Formula	Space group	Method	Result
BrF2HPb	P2_1/m	r2SCAN	m*_DOS (electrons) 1.1 mₑ; conduction band effective density of states N_c at 300 K 2.9e+19 cm^-3; gap to the next-higher conduction band 0.80 eV; hole effective mass m_p* 0.85 mₑ; m_dh* 8.8 mₑ; valence-band effective DOS at 300 K 6.5e+20 cm^-3
B16Ni5	Pmma	r2SCAN	ρλ figure of merit along the worst transport axis 37.0 ×10⁻¹⁶ Ω m²
C12H12Br2CdN2	C2/c	r2SCAN+rVV10	C46 4.9 GPa
laitakarite (Bi4Se3)	R-3m	r2SCAN+rVV10	reflectance at a wavelength of 450 nm 58 %; reflectance at a wavelength of 550 nm 52 %; reflectance at a wavelength of 633 nm 49 %; reflectance at a wavelength of 650 nm 49 %